[HSE12s+SOC] AgSbS (space group Pnma, orthorhombic), (100) facet, 18.5-Å-thick slab: electron affinity χ = 4.23 eV
[rVV10] SiBiTe3 (space group R-3, rhombohedral), 2D form, 1L: electron affinity χ = 4.15 eV
[r²SCAN+D3(BJ)-ATM] Ga2Ge2O7 (space group P2_1/c, monoclinic), (010) facet, 14.6-Å-thick slab: electron affinity χ = 5.35 eV
[hybrid DFT (HSE06)] germania (space group C2/m, monoclinic), (001) facet, 10.6-Å-thick slab: electron affinity χ = 5.01 eV
[DFT (r2SCAN)] K2NiF4-type barium orthostannate, (100) facet, 4.2-Å-thick slab: electron affinity χ = 1.73 eV
[DFT-PBEsol] Y2NiF8 (space group C2/m, monoclinic), (110) facet, 11.0-Å-thick slab: electron affinity χ = 3.78 eV
[hybrid DFT (HSE06)] MgYCuP2 (space group P3m1, trigonal), (11-20) facet, 12.0-Å-thick slab: electron affinity χ = 3.00 eV
[HISS] Ga2GeTe (space group I-42d), (110) surface, 16.8 Å film: electron affinity χ = 3.81 eV
[BEEF-vdW] ordered In0.5Al0.5P0.25Sb0.75 (space group Cm, monoclinic), (010) facet, 6.6-Å-thick slab: electron affinity χ = 4.77 eV
[hybrid DFT (HSE06)] SnPtO4 (space group I4_1md, tetragonal), (110) facet, 11.6-Å-thick slab: electron affinity χ = 6.09 eV
[HSEsol] MgZn4Se4Te (space group Imm2), (010) surface, 8.2 Å film: electron affinity χ = 3.50 eV
[HSEsol] ScPS4, Sn substituting for Sc in a sheet, 1 in 6 (remark: doubtful): electron affinity χ = 5.43 eV
[hybrid DFT (HSE06)] InSeO3F (space group P-1, triclinic), (001) facet, 13.0-Å-thick slab: electron affinity χ = 3.38 eV
[DFT (LDA)] NaLiZnTe2 (space group P3m1), (11-20) surface, 11.0 Å film: electron affinity χ = 3.62 eV
[TASK] Nb3SBr7 (space group P3m1), sheet, 2 layers (remark: doubtful): electron affinity χ = 5.87 eV
[PBEsol+D3] GaAlSeS (space group P3m1), sheet, 1 layer (remark: doubtful): electron affinity χ = 3.58 eV
[DFT-PBEsol] YHBrI, sheet (remark: doubtful): electron affinity χ = 2.62 eV
[mBEEF] Li4SrAs2 (space group R-3m, rhombohedral), (11-20) facet, 8.7-Å-thick slab: electron affinity χ = 2.40 eV
[hybrid DFT (HSE06)] Cs3GaF6 (space group R-3, rhombohedral), (11-20) facet, 13.4-Å-thick slab: electron affinity χ = 1.22 eV
[HISS] tin ditelluride (space group P-3m1, trigonal), (0001) facet, 5.7-Å-thick slab (remark: doubtful): electron affinity χ = 5.60 eV
[r²SCAN+D4] Ba2HgO2Br2 (space group C2/m, monoclinic), (010) facet, 10.6-Å-thick slab: electron affinity χ = 1.64 eV
[HISS] CdSbP (space group C2, monoclinic), (100) facet, 4.4-Å-thick slab: electron affinity χ = 3.29 eV
[r²SCAN+rVV10] iron(II) selenate (space group Pmn2_1, orthorhombic), (100) facet, 11.9-Å-thick slab (remark: not the ground state): electron affinity χ = 4.68 eV
[r²SCAN+D3(BJ)] CdGaSbTe (space group R3m, rhombohedral), (11-20) facet, 8.8-Å-thick slab: electron affinity χ = 3.80 eV
[DFT-PBEsol] Ba2PbF6 (space group Immm, orthorhombic), (100) facet, 6.4-Å-thick slab: electron affinity χ = 0.97 eV
[hybrid DFT (HSE06)] CaPS3, neutral S-on-P antisite in a sheet, 40-atom cell (remark: doubtful): electron affinity χ = 4.37 eV
[optPBE-vdW] thallium triiodide (space group Pnma, orthorhombic), (001) facet, 9.6-Å-thick slab: electron affinity χ = 4.42 eV
[DFT (r2SCAN)] CdHg2SSe2 (space group Cmc2_1, orthorhombic), (100) facet, 19.2-Å-thick slab: electron affinity χ = 5.02 eV
[DFT-PBEsol] tetragonal double perovskite barium holmium tantalate, (100) facet, 5.9-Å-thick slab: electron affinity χ = 2.97 eV
[hybrid DFT (HSE06)] TiSn4S5Se5, 2D form: electron affinity χ = 5.47 eV
[DFT (r2SCAN)] Cs3Rb2CuSb2 (space group R-3m, rhombohedral), (10-10) facet, 9.0-Å-thick slab: electron affinity χ = 1.62 eV
[DFT-PBEsol] FrLuS2 (space group R-3m, rhombohedral), (11-20) facet, 4.0-Å-thick slab: electron affinity χ = 2.24 eV